formula; space group; system; method; remark; result; expt.
ordered ZnSe0.125Te0.875; Cm, monoclinic; neutral Te vacancy (V(Te)) (site 4 of 5), supercell of 32 atoms; r2SCAN meta-GGA; -; "average nearest-neighbor outward relaxation at the defect site -0.091 Å; largest displacement of a host atom 1.241 Å"; -
W2Nb2O11; R-3m, rhombohedral; nanosheet, thickness 1 layer; r2SCAN+D3(BJ); -; E_vac − E_CBM 6.45 eV; -
palmierite-type V2Sr3O8; -; Ta replacing vanadium (Ta(V)), sublattice concentration 1/4; vdW-DF; -; "computed max. energy gap near E_F 3.737 eV; computed occupied-unoccupied gap 3.737 eV"; undoped V2Sr3O8 (rhombohedral, R-3m): optical gap 3.85 eV (fundamental absorption boundary, optical absorption)
Ba3In2Sn3; Cmcm; Cd substituting for Sn (9-fold site), 16.7% Cd; DFT (PBEsol); -; electronic DOS in a window of about ±0.4 eV centered on the Fermi energy 0.474 states/eV per atom; -
V2Ti2N; P4/mmm, tetragonal; -; HISS; -; computed energy gap 0.00 eV; -
CrLaF6; Fm-3m, cubic; -; PBEsol+DMFT; -; "highest long-lived on-site d-electron moment in the paramagnetic (PM) phase 2.932 μ_B; largest instantaneous d-electron local moment 3.015 μ_B"; -
Y2Zn2In; P4/mbm; neutral In-on-Y antisite, 30-atom cell, from the pure elements; DFT-LDA; doubtful: it includes the strain energy of another functional's geometry; formation enthalpy 1.22 eV; -
InSeO3F(100) slab; P-1, triclinic; 8.2-Å-thick slab; r2SCAN meta-GGA; -; E_vac − E_CBM 4.23 eV; -
h-W2N3; -; nanosheet, thickness 1 layer; r2SCAN+rVV10; -; electronic DOS in a window of about ±0.2 eV centered on the Fermi energy 0.363 states/eV per atom; -
4H-NbSe2; P-6m2, hexagonal; Zr replacing Nb (Zr(Nb)) (site 3 of 3), sublattice concentration 1/12; rVV10; -; substitution energy E_sub -0.76 eV; -
BeP2; C2/c, monoclinic; -; GW (G₀W₀@r2SCAN); -; "computed max. energy gap near E_F 1.609 eV; computed occupied-unoccupied gap 1.609 eV"; -
BiSeCl; Pnma, orthorhombic; -; r2SCAN+D4; -; average volume per atom 28.1 Å³ per atom; -
AlNiLaMg; -; (110) surface slab, ≈8-Å-thick layer with the outermost Al substituted by Ga, indices in the ordered crystal's lattice basis; HSE06 hybrid DFT; -; electronic DOS in a window of about ±0.2 eV centered on the Fermi energy 0.490 states/eV per atom; -
CdTlRbSe2; C2/m, monoclinic; Cl replacing Se (Cl(Se)) (3-fold site), sublattice concentration 1/12; r2SCAN+D4; doubtful: it includes the strain energy of another functional's geometry; substitution energy E_sub 0.00 eV; -
Ga4Pd4Y3; C2/m, monoclinic; neutral Pd vacancy (V(Pd)) (6-fold site), supercell size: 33 atoms, reference: pure elements; PET-OMat-S (machine-learned potential); -; formation enthalpy 1.82 eV; -
alpha-Rb2Te(010) slab; Pnma, orthorhombic; 11.0-Å-thick slab; HSE12s+SOC; -; E_vac − E_CBM 1.46 eV; Rb2Te (phase not stated): electron affinity 0.5 eV
Au2Rh7La3; C2/m, monoclinic; neutral antisite La on the Rh sublattice (La(Rh)) (6-fold site), supercell size: 36 atoms, reference: pure elements; PET-OMat-S (machine-learned potential); -; formation enthalpy 1.14 eV; -
ordered InAs0.2Sb0.8; Cm, monoclinic; neutral H interstitial (H(i)), supercell of 30 atoms; DFT-LDA; -; computed occupied-unoccupied gap 0.000 eV; -
SnCa2Ba(001) slab; Cmcm, orthorhombic; 9.0-Å-thick slab; DFT (PBEsol); -; electronic DOS in a window of about ±0.2 eV centered on the Fermi energy 1.270 states/eV per atom; -
ordered Cd0.8Zn0.2Te(100) slab; I-4, tetragonal; 15.2-Å-thick slab; N12-SX; -; E_vac − E_CBM 3.78 eV; -
Al2NbHf3C2; P3m1, trigonal; -; HSE06 hybrid DFT; -; electronic DOS in a window of about ±0.4 eV centered on the Fermi energy 0.247 states/eV per atom; -
FeTaTi2; P4/mmm, tetragonal; -; r2SCAN meta-GGA; -; average volume per atom 15.1 Å³ per atom; -
Th2Ge(101) slab; I4/mcm, tetragonal; 6.9-Å-thick slab; r2SCAN+rVV10; -; electronic DOS in a window of about ±0.2 eV centered on the Fermi energy 1.063 states/eV per atom; -
Cu2Pt3; R-3m, rhombohedral; -; MEAM (force field); without LO-TO splitting; highest-frequency Γ mode without LO–TO splitting 169 1/cm; -